crystal & space group & case & method & elastic strain energy [meV/atom] & mean in-plane normal stress in the tension-positive convention [GPa] \\
\hline
TlCdCsCl$_{6}$ & P312, trigonal & +1.5% (0001) biaxial strain & MACE-MPA-0 (machine-learned potential) & 1.581 & 0.461 \\